Simulation summary

According to r²SCAN+rVV10, Tl2CeNdS4 (P2/m) has a net moment without the 4f moments of Nd of 0.00 μB per formula unit.
According to r2SCAN meta-GGA, NdGdCu₂O₂S₂ (#99) has a net moment without the 4f moments of Nd of 0.00 μB per formula unit.
According to r2SCAN meta-GGA, Ce3NdY2N6 (C2/m) has a net moment without the 4f moments of Nd of 0.00 μB per formula unit.
According to r2SCAN meta-GGA, NdYbS₃ (#63) has a net moment without the 4f moments of Nd of 0.00 μB per formula unit.
According to r2SCAN meta-GGA, NdGdS₃ (#63) has a net moment without the 4f moments of Nd of 7 μB per formula unit and a magnetisation without the 4f moments of Nd of 0.67 T.
At the r2SCAN meta-GGA level, CeNdS₃ (#62) shows a net moment without the 4f moments of Nd of 1 μB per formula unit and a magnetisation without the 4f moments of Nd of 0.097 T.